DFT results

bare WO₃(001) in the monoclinic phase, reaction H2S → SH* + H* (dissociative adsorption), surface supercell of 1.08 nm²
functional: r²SCAN+rVV10
remark: not checked against measurements
adsorption energy before reaction (negative if bound): -0.88 eV
reaction energy (from the separated reactants to the product): 0.06 eV

β-Si3N4(0001) with 6.0 NH2 and 6.0 NH per nm², band of the N-H stretch of weakly hydrogen-bonded NH bonded to two Si (2 modes per cell) at the reacting site before the step N-H* + B2H6 → N-B2H5* + H2, 1.5 nm² cell
functional: r²SCAN+rVV10
remark: such values missed their lab check in r2SCAN+rVV10
harmonic wavenumber (intensity-weighted mean): 3394 cm-1
harmonic wavenumber with D in place of H: 2479 cm-1

bond-breaking step that turns adsorbed CH₂N(CH)CH₂CH₂N into adsorbed CHN(CH)CH₂CH₂N plus hydrogen adatom on Co/Si-terminated CoSi₂(110)
functional: RPBE//rev-vdW-DF2
activation barrier from the adsorbed reactant: 0.61 eV

amorphous GeS2, one NH3 molecule, at one cell's lowest site, centred 2.07 Å from the nearest atom of the undisturbed glass, closest contact N to Ge 1.98 Å
functional: r²SCAN on r²SCAN+rVV10 geometries
remark: not checked against measurements; a learned potential made the glass; bonds of the glass change
solution energy (from the free gas, negative if bound): -1.04 eV